Computed values

Q: What does rev-vdW-DF2 give for TiF4 adsorbed on Al-terminated γ-TiAl(110) precovered with 3.7 CH3CH(CH2)CH3 per nm² (surface cell area 1.37 nm²) (remark: this method missed its lab check on clean surfaces; the surface itself rearranges; may include a further rebuilding of the surface)?
A: The adsorption energy (negative if bound) is -1.79 eV and the change in adsorption energy from the clean surface (positive if weaker) is 0.71 eV.

Q: What does RPBE give for cubic zirconium monocarbide (ZrC) (space group Fm-3m) (stretched along [111], otherwise unconstrained)?
A: The true tensile stress (at 1% tensile strain) is 3.63 GPa, the true tensile stress (at 2.5% tensile strain) is 9.07 GPa, the true tensile stress (at 5% tensile strain) is 18.0 GPa, the true tensile stress (at 7.5% tensile strain) is 26.5 GPa, the true tensile stress (at 10% tensile strain) is 34.5 GPa and the true tensile stress (at 12.5% tensile strain) is 41.7 GPa.

Q: What does r²SCAN+rVV10//rev-vdW-DF2 give for H2O2* → 2 OH* at an Rh(111) surface covered beforehand by 1.9 (EtCp) per square nanometre (surface cell area 1.57 nm²) (remark: the same calculation in rev-vdW-DF2 missed its lab check on clean surfaces' barriers; the slab's lower magnetic state isn't used; the clean surface's cell may differ in width; the clean surface's value is doubtful; the top lies below the separated reactants or products)?
A: The energy of the transition state less that on the clean surface, both relative to the gas is -0.03 eV.

Q: What does r²SCAN+rVV10 give for a freestanding (011)-oriented ZrO2 thin film 8 cation layers thick, cut from the ferroelectric orthorhombic Pca2_1 phase (polar axis ∥ c, H2O adsorbed on both sides (3 per side per 38 Å² cell), the positive side losing 1 H⁺ per cell to the negative side) (remark: not checked against measurements; the bare film is only metastable; some molecules are loosely bound and turn easily; sensitive to the arrangement of H)?
A: The change in ionisation energy from the bare film (from the bulk band edge, mean of both faces) is 0.21 eV.

Task: estimate the DD-RSH-CAM result for a tantalum interstitial (Ta_i) in cubic ordered Mg0.75Cd0.25Te (space group P-43m) (alloy with ordered site occupancies) (remark: a lower state may be missing; spin-orbit coupling matters here, and is left out; less sure for a partly filled d or f shell; this method missed its lab check).
Answer: transition level above valence band (+3/+2) 0.37 eV, transition level below conduction band (+3/+2) 2.98 eV, transition level above valence band (+2/+1) 2.27 eV, transition level below conduction band (+2/+1) 1.09 eV, transition level above valence band (+1/-1) 2.91 eV and transition level below conduction band (+1/-1) 0.45 eV

Q: What does HSE06 ΔSCF on r²SCAN+rVV10 geometries give for a Cl atom (in Cl2Zr; bonded to Zr, and to Ga of the surface) of the adsorbed product of the step O-H* + O-ZrCl3* → (O)2ZrCl2* + HCl (earlier: ZrCl4 binds at O-H and loses Cl as HCl) on amorphous InGaZnO4 surface at a coverage of 6.9 OH per nm² (surface coverage 0.86 nm⁻²) (remark: its lab check passed, but had no case like this; one small patch, and a learned potential made the glass; the surface is metastable, as it has a lower form; the product may have lower forms)?
A: The core-level Cl 2p3/2 binding energy (from the vacuum level of the adsorbate-free surface, calibrated to one measured line) is 203.39 eV.

Task: estimate the rev-vdW-DF2 result for a bilayer of GaSe-type GaInTe2 (Te-Ga-In-Te from the bottom) in AbbA CaaC stacking (site order: bottom to top, uppercase = anion) (remark: not checked against measurements; sensitive to the choice of valence shells).
Answer: energy relative to AbbA BccB stacking 5.59 meV per unit cell and interlayer spacing between the facing atomic planes 3.331 Å

Q: What does r²SCAN+rVV10 give for an isolated Sb adatom on Au(100)?
A: The distance to the nearest Au atom (at the easiest hop's saddle) is 2.55 Å, the height above the clean surface's outermost atom (at the easiest hop's saddle) is 1.94 Å, the Bader charge (at the easiest hop's saddle) is 0.51 e and the magnitude of its Hirshfeld spin moment (at the easiest hop's saddle) is 0.00 μB.

Q: What does ωB97M-V//ωB97X-D3(BJ) give for the gas-phase protolysis Pt(CH3)2(cod) + HBr → Pt(CH3)(cod)Br + CH4 (cod: 1,5-cyclooctadiene) (remark: this method missed its lab check on transition metals' reaction enthalpies)?
A: The reaction enthalpy at 298 K is -141.7 kJ/mol, the Gibbs energy of reaction at 100 °C and 1 bar is -140.2 kJ/mol, the Gibbs energy of reaction at 200 °C and 1 bar is -139.3 kJ/mol, the Gibbs energy of reaction at 300 °C and 1 bar is -138.1 kJ/mol and the Gibbs energy of reaction at 400 °C and 1 bar is -136.7 kJ/mol.

Q: What does r2SCAN give for a selenium–vacancy defect pair (Se_As–V_Ga) in zinc-blende gallium(III) arsenide (space group F-43m) (most stable geometry for each charge state)?
A: The lowest principal value of the elastic dipole (positive if it expands the crystal) (charge -1, Fermi level at the valence band top) is -9.9 eV, the middle principal value of the elastic dipole (positive if it expands the crystal) (charge -1, Fermi level at the valence band top) is -4.1 eV and the highest principal value of the elastic dipole (positive if it expands the crystal) (charge -1, Fermi level at the valence band top) is -2.8 eV.

Task: estimate the rev-vdW-DF2 result for atomic silicon occupying a subsurface interstice of the stepped Mo(321) facet (1.8 Si nm⁻², minimum-energy site for 2.15 Å ≤ depth ≤ 4.3 Å) (remark: metastable, as a structure with a displaced host atom lies over 1 eV lower).
Answer: height of Si above the clean surface's top atoms -5.04 Å, distance from Si to the nearest Mo 2.20 Å and Bader charge of Si -0.02 e

Task: estimate the r²SCAN+rVV10 result for a lone Nb adatom on an octahedrally coordinated (1T) ZrS2 monolayer (remark: this method missed its lab check on metal adatoms).
Answer: adsorption energy from the free atom (negative if bound) -5.014 eV

Task: estimate the r²SCAN-D4/SMD//B3LYP-D4 result for the breaking of the Ta-O bond in a cluster model of Ta2O5, TaO(OH)2-OTaO(OH)2, on reaction with F⁻ in the aqueous phase (no additional explicit waters, 1 M etchant, path with the incoming group binding the metal first) (remark: this method missed its lab check; the metal has fewer neighbors than in many solids, so may react far more easily than its film; the metal may hold too few waters; with so few waters the barrier may be far off; ωB97M-V's barriers on metals are below measured ones; forms with a further bridge, which can be much lower, were left out).
Answer: Gibbs energy barrier at 25 °C (largest rise from the reactants or any minimum reached first) 74.5 kJ/mol and log10 of the Eyring rate per bond in s⁻¹ (25 °C, 1 mol/L of etchant) -0.3

Q: What does rev-vdW-DF2 give for the reaction 2 BiBr3(s) = Bi2Br6(g) (structure: layered, space group: C2/m, formula units per primitive cell: 2) (remark: this method missed its lab check on differences between like compounds; probably too high, as the crystal has no thermal expansion or disorder)?
A: The sublimation entropy at 298 K and 1 bar is 236 J/(mol K).

Q: What does PBEsol ΔSCF on r²SCAN geometries give for a beryllium–oxygen defect pair (Be_Si–O_i) in 4H-silicon carbide (space group P63mc) (4H polytype, charge -2, on the Si site with 4 C at 1.89 to 1.90 Å, atom: O with 1 C at 1.43 Å, 1 Be at 1.53 Å and 1 Si at 1.82 Å, part of the defect) (remark: such values missed their lab check)?
A: The core-level O 1s binding-energy shift (relative to O on C's site at charge +2) is -3.73 eV.

Q: What does RPBE on rescaled rev-vdW-DF2 geometries give for Ga_Ti in Ti5Si3(0001) (Si/Ti-terminated, site depth 3.8 Å) (remark: the same calculation in rev-vdW-DF2 missed its lab check on pure metals; run without spin, though it may be magnetic)?
A: The substitution energy (Ga taken from gaseous GaH3 minus 3/2 H2, Ti returned to solid Ti) is 0.42 eV.